Calculated properties

| formula | symmetry | system | functional | remark | result |
|---|---|---|---|---|---|
| stannite-type copper zinc germanium sulfide | - | Mo-on-Zn substitution, 1 out of 5 | PBEsol+U | - | net magnetic moment of the simulation cell (spin only) 1.986 Bohr magnetons; maximum atom-resolved spin moment 1.057 Bohr magnetons |
| BaSrPdGa | R3m | (11-20) slab, 6.7 Å thick layer | rev-vdW-DF2 | doubtful: it includes the strain energy of another functional's geometry | surface energy per unit area 0.62 J m⁻² |
| MnCoPtAl | F-43m | (110) slab, 6.3 Å thick layer | PBEsol | - | surface energy per unit area 2.16 J m⁻² |
| Cs2VOF5 | I4mm | (100) slab, 12.4 Å thick layer | PBEsol | - | surface energy per unit area 0.12 J m⁻² |
| MgScPdNi | F-43m | neutral Pd-on-Sc antisite, 32-atom supercell, elemental reference states | PBEsol | - | defect formation enthalpy ΔH_f 0.90 eV |
| V5Al4 | I4/mmm | (110) slab, 12.2 Å thick layer | r²SCAN+D3(BJ) | - | work function Φ 4.66 eV |
| ordered AlP0.125As0.875 | R3 | - | PBEsol | - | theoretical largest spacing between adjacent energy levels near the Fermi level 0.409 eV; theoretical HOMO-LUMO gap 0.409 eV |
| In2GaAl3As6 | P3m1 | Ge-on-In substitution (site 2 of 2), 1 out of 8 | HSE06 | doubtful | theoretical largest spacing between adjacent energy levels near the Fermi level 0.612 eV; net magnetic moment of the simulation cell (spin only) 0.000 Bohr magnetons; maximum atom-resolved spin moment 0.000 Bohr magnetons |
| Pt5SnSb | P4/mmm | neutral missing Pt atom (10-fold site), 28-atom supercell | rev-vdW-DF2 | - | DOS near E_F (about ±0.4 eV) 0.404 states/eV per atom |
| La2Zn4Ga3Sn | C222 | Sr-on-La substitution, 1 out of 6 | r²SCAN | - | length of lattice vector a 6.182 Å; unit-cell edge length b 6.185 Å; c lattice constant 10.72 Å; average nearest-neighbor distance at the 17-coordinate dopant site 3.431 Å; lattice volume change on a per-atom basis 0.467 % |
| Y6In2CO | Fm-3m | - | PBEsol | - | DOS near E_F (about ±0.4 eV) 0.390 states/eV per atom |
| Nb6FeSn2 | P31m | - | r²SCAN | - | length of lattice vector a 7.448 Å; c lattice constant 3.408 Å |